At the r2SCAN + Landauer transport level, the CsCl-type NiAl(110) / 6 atomic planes of Ta-terminated anti-CdI2-type Ta2N(0001) / CsCl-type NiAl(110) junction (listed from the bottom up, matched at 8:11:8 surface cells, strained by up to 3.2%, each crystal's close-packed rows turned from the last one's by 8° then 8°) (remark: this method missed its lab check on sharp joins of pure metals; an idealized interface) shows a specific resistance (resistance × area) of 2.22 fΩ m², a ⟨R⟩, average electron reflection probability of 69.6 % and a Landauer G/A of 0.3140 ×10¹⁵ S/m².

At the r2SCAN level, a complex of a F interstitial defect and a H interstitial defect (F(i)–H(i)) in alpha-quartz silicon dioxide (charge 0, C1 symmetry, atom: the defect's H, with 1 O as neighbours) shows a largest principal self-force constant with all other atoms frozen of 47.0 eV/Å², a self-force constant along the middle principal axis with the rest of the lattice frozen of 3.46 eV/Å², a self-force constant along the softest principal axis with the rest of the lattice frozen of 0.78 eV/Å² and a H − D isotopic difference in harmonic zero-point vibrational energy (ZPVE) of 88 meV.

At the r2SCAN+rVV10 level, a rutile TiO2/SnO2 (110) superlattice (2 + 2 cation planes per period, cell relaxed to zero stress, P-1) (remark: not checked against measurements) shows an effective coordination number (ECoN) of Sn of 6, a maximum Sn displacement from the ideal position of 0.06 Å and a maximum O displacement from the ideal position of 0.12 Å.

At the optB88-vdW//rev-vdW-DF2 level, CH3NH2* → CH3NH* + H* on Ru(10-15) (remark: the same calculation in rev-vdW-DF2 missed its lab check) shows an activation energy from the adsorbed reactant of 0.89 eV and an apparent activation barrier, referenced to the gas-phase reactant of -0.67 eV.

According to PBE0-D3(BJ), gaseous HfCl3(NHiPr) has a total dipole moment of 3.20 D, a HOMO level of -7.65 eV, a theoretical E_gap (HOMO-LUMO) of 6.17 eV, a zero point energy of 297.7 kJ/mol, a S° at T = 298 K of 473 J/(mol K) and a calculated harmonic wavenumber of the strongest IR absorption band of 383 cm-1.

According to optB88-vdW//r2SCAN+rVV10, the reaction MoF6 → MoF6* (between the inhibitors) at a full inhibitor layer of acetylacetone (enol) (bound by Hacac → C5H7O2* + ½ H2; 2.7 per nm²) on bare W(110) (1.48 nm² cell) (remark: not checked against measurements; the inhibitors move aside, over an unknown barrier) has a reaction energy to the adsorbed products, relative to the separated reactants of -1.43 eV.

According to r2SCAN + T-matrix and Boltzmann transport, S at the O position (S(O)) in ZnInGaO4 (indium gallium zinc oxide) (R3m, No. 160) (ordered model, O site with 1 Ga and 3 Zn nearest neighbors, neutral defect density 1e20 cm⁻³) (remark: this method missed its lab check; the real, disordered material conducts heat much less well) has a κ_lat perpendicular to c at 300 K of 23.4 W/(m K) and a phonon thermal conductivity parallel to the c-axis at T = 300 K of 18.3 W/(m K).

According to r2SCAN, Ge on Al's site in wurtzite AlN (P63mc) (charge -1, atom: N with 3 Al at 1.86 to 1.88 Å and 1 Ge at 2.02 Å, 2.0 Å from the defect) has a N Bader charge q (ground state) of -2.20 e and a change in N Bader charge relative to the perfect crystal of 0.21 e.

According to ωB97M-V/SMD//B3LYP-D4, the aqueous cleavage of the Ga-O bond of Ga(OH)2(H2O)-OZn(OH)(H2O)2 (a cluster model of an oxide of In, Ga, Zn or Sn, such as IGZO or ITO) by HF with H3O⁺ (microsolvated by 3 additional H2O, c(preassociated etchant) = 1 mol/L, entering ligand first adds to the metal center) (remark: this method missed its lab check; the metal has fewer neighbors than in many solids, so may react far more easily than its film; the metal may hold too few waters; ωB97M-V's barriers on metals are below measured ones; forms with a further bridge, which can be much lower, were left out) has a contribution of the gas-phase electronic energy to Δ‡G at T = 25 °C of 110.9 kJ/mol, a continuum solvation contribution to the Gibbs energy of activation at 25 °C of -39.1 kJ/mol, a zero-point correction to the Gibbs free energy barrier at 25 °C of -6.2 kJ/mol, a ΔH‡_thermal (25 °C, excl. ZPE) of -3.7 kJ/mol and an entropy term (-TΔS) of the free energy barrier at 25 °C of 6.7 kJ/mol.

According to transition-state theory on r2SCAN-D4//PBE0-D3(BJ), the gas-phase reaction PH2(SMe) → PH + MeSH (remark: not checked against measurements; the saddle lies below the separated products; the products need a change of spin) has a decadic logarithm of k∞ in s⁻¹ at a temperature of 200 °C of -9.9, a decadic logarithm of k∞ in s⁻¹ at a temperature of 300 °C of -5.8 and a decadic logarithm of k∞ in s⁻¹ at a temperature of 400 °C of -2.9.

According to CCSD(T)//PBE0-D3(BJ), the gas-phase reaction Ti(OEt)4 + NH3 → Ti(NH2)(OEt)3 + EtOH (remark: not checked against measurements) has a ΔH_298K for the reaction of 70.6 kJ/mol.

According to RPBE//rev-vdW-DF2, bond scission in MoOI3* yielding MoOI2* + I* on hexagonal MoSi2(10-11) terminated by Si atoms (remark: the surface itself rearranges) has an activation energy from the adsorbed reactant of 0.00 eV.

At the r2SCAN level, Rh (Fm-3m) (in shear on (111) along [11-2], other stresses relaxed) shows a true (Cauchy) shear stress when sheared by 1.4% of 1.99 GPa, a true (Cauchy) shear stress when sheared by 3.5% of 4.77 GPa, a true (Cauchy) shear stress when sheared by 7% of 8.68 GPa, a true (Cauchy) shear stress when sheared by 10.5% of 11.4 GPa, a true (Cauchy) shear stress when sheared by 12.2% of 12.1 GPa and a true (Cauchy) shear stress when sheared by 14% of 12.4 GPa.

At the transition-state theory on r2SCAN+rVV10 level, the reaction [C4H9O3P]H* + MoO2Cl2 → [C4H9O3P]MoO2Cl* + HCl at a full inhibitor layer of butylphosphonic acid (bound by BuPO3H2 → PC4H10O3* + ½ H2; 5.6 per nm²), less one molecule per cell, on bare TiN(100) slab (at a gas pressure of 10 Pa, in a 1.78 nm² simulation cell) (remark: not checked against measurements; from a constrained structure, not a true saddle; the adsorbed precursor is ionized, so this holds only at about one per cell; the top may be a constrained point on the way into the layer; with estimated vibrations) shows an Ea(from adsorbed state, 400 °C) in the Arrhenius rate law of 0.60 eV, a log10 of the prefactor of the reaction from the adsorbed state in s⁻¹ at 400 °C of 10.9 and a common logarithm of the forward reaction rate coefficient (per second, from the adsorbed state) at 400 °C of 6.4.

According to binary-encounter-Bethe (BEB) theory on Hartree-Fock orbitals with an ωB97M-V threshold, gaseous LaCl3(PH3) (name: trichloro(phosphine)lanthanum) (remark: not checked against measurements; Hartree-Fock's electronic state may differ from DFT's) has a total electron-impact ionization cross section at 12 eV of 0.473 Å², a total electron-impact ionization cross section at 15 eV of 3.40 Å², a total electron-impact ionization cross section at 20 eV of 8.24 Å², a total electron-impact ionization cross section at 30 eV of 14.1 Å², a total electron-impact ionization cross section at 50 eV of 18.6 Å² and a total electron-impact ionization cross section at 70 eV of 19.2 Å².

According to r2SCAN on HSE06 geometries, a substitutional Zn atom (Zn(Si)) in Si (silicon) (charge 0, spin 1, about C3v symmetry, nucleus: Si with 3 Si at 2.33 to 2.35 Å and 1 Zn at 2.45 Å, 2.45 Å from the atom with the most spin, mean of 3 alike) (remark: the ground state is unsure; sensitive to the k-mesh) has a local spin population from Voronoi analysis of 0.199 electrons.

At the optB88-vdW//r2SCAN+rVV10 level, MoOCl4 adsorbed on a full inhibitor layer of (dimethylamino)trimethylsilane (bound by SiMe3(NMe2) → SiC5H14N* + ½ H2; 2.0 per nm²), less one molecule per cell, on bare Mo(110) (1.54 nm² cell) (remark: not checked against measurements) shows a non-dissociative adsorption energy (negative if bound) of -6.55 eV.

At the r2SCAN+rVV10//rev-vdW-DF2 level, CH3NH2 adsorbate on RuAl(100), Al-terminated (remark: the same calculation in rev-vdW-DF2 missed its lab check on binding energies; the program warned about an electronic state) shows a ΔG of adsorption at 200 °C and a pressure of 10 Pa, harmonic adsorbate model of 0.05 eV, a ΔG of adsorption at 300 °C and a pressure of 10 Pa, harmonic adsorbate model of 0.29 eV and a ΔG of adsorption at 400 °C and a pressure of 10 Pa, harmonic adsorbate model of 0.53 eV.

At the LAK + Landauer transport level, the Σ19 (32-50)[0001] symmetric tilt grain boundary in hcp Hf (remark: the same calculation in r2SCAN missed its lab check; may depend on the cell's size) shows a specific resistance (resistance × area) of 1.67 fΩ m², a ⟨R⟩, average electron reflection probability of 46.0 % and a Landauer G/A of 0.2758 ×10¹⁵ S/m².

At the r2SCAN + harmonic transition-state theory level, a C dangling bond (backed by three Si) near the interface of Al2O3 on 4H-SiC(0001) (0.9 Å into the 4H-SiC from interface 2, the C face, (000-1), of 4H-SiC against Al2O3, total charge +1, reaction: among the atoms of C-H + H in a bond of the channel, a step that breaks C-Si, C-H and Al-H and forms C-H and C-Al) (remark: one path at one site in one model; a more direct path may be much lower; the reactants have a lower arrangement; only H's modes are counted; no tunnelling; the same calculation in HSE06 missed its lab check) shows a hydrogen/deuterium rate ratio of the forward reaction at 125 °C of 3.5 and a hydrogen/deuterium rate ratio of the forward reaction at 400 °C of 2.2.

According to HSE06 ΔSCF on r2SCAN geometries, an O atom (neighbours Ga at 1.86 Å (which has 5 O), Ga at 1.93 Å (4 O), In at 2.07 Å (6 O); 3.8 Å from the defect) at an O vacancy holding two H (charge 0; as two H on metals; the missing O was bonded to 3 Ga; nearest metals Ga at 2.0 Å, Ga at 2.0 Å, Ga at 2.5 Å, Ga at 3.2 Å and Ga at 3.6 Å) in amorphous In-Ga oxide (In:Ga = 1:5) (remark: not checked against measurements; a learned potential made the glass) has an O 1s BE shift vs. mean O BE of the defect-free film of -0.45 eV.

At the r2SCAN+rVV10 level, polar orthorhombic (Pca21) ZrO2 with Y on 12.5% of the cation sites and compensating vacancies on 3.12% of the O sites ((001) film at +2% biaxial strain, one quasi-random Zr28Y4O62 cell) (remark: a more distorted form of the stress-free polar phase is lower) shows an Y effective coordination number of 6.8, a mean bond length of yttrium atoms of 2.314 Å, a Zr effective coordination number of 6.4, a mean bond length of zirconium atoms of 2.148 Å, an O effective coordination number of 3.3 and a mean bond length of oxygen atoms of 2.161 Å.

At the RPBE level, a single Ni adatom on a 1-ML pseudomorphic Ni film on Cu(100) (remark: the same calculation in r2SCAN+rVV10 missed its lab check on metal adatoms; the added element's arrangement is assumed) shows an adsorption energy relative to the free atom (negative = bound) of -3.790 eV.

At the r2SCAN+rVV10 level, atomic H adsorbed on a free monolayer of MoS2, with one top S in 16 missing (coverage of 0.72 nm⁻²) shows a slab deformation energy of 0.08 eV, an adsorbate-slab interaction energy, excluding deformation energies of -2.78 eV, an adsorption energy contribution from nonlocal vdW correlation of -0.04 eV, a change in zero-point vibrational energy on adsorption of 0.15 eV and a highest adsorbate harmonic frequency of 1097 cm-1.